Simulation summary

Crystal & Case & Method & Remark & Result \\
\hline
gaseous Hf(CH2Ph)Cl3 & name: (benzyl)trichlorohafnium & PBE0-D3(BJ)//ωB97X-D3(BJ) & not checked against measurements & vertical IP 8.44 eV; adiabatic ionisation potential (AIP) for forming the rearranged cation 7.55 eV; vertical electron affinity (VEA) 0.69 eV; EA_ad (rearranged anion structure) 1.11 eV; vertical detachment energy of the rearranged anion 1.72 eV \\
gaseous Mo(C4H6) & name: (butadiene)molybdenum & B2GP-PLYP-D3(BJ)//ωB97X-D3(BJ) & not checked against measurements; a ground state's spin is unsure & vertical IP 6.07 eV; adiabatic ionisation potential (AIP) 5.79 eV; vertical electron affinity (VEA) 0.59 eV; adiabatic electron affinity E$_{ea}$ 0.45 eV; anion vertical electron detachment energy (VEDE) 0.72 eV \\
gaseous ReMe3 & name: trimethylrhenium & ωB97M-V//ωB97X-D3(BJ) & - & vertical IP 6.59 eV \\
gaseous SiCpH & name: (cyclopentadienyl)hydridosilicon & PBE0-D3(BJ)//ωB97X-D3(BJ) & not checked against measurements & vertical IP 8.19 eV; adiabatic ionisation potential (AIP) 7.27 eV; vertical electron affinity (VEA) 0.23 eV; EA_ad (rearranged anion structure) 0.58 eV; vertical detachment energy of the rearranged anion 1.25 eV \\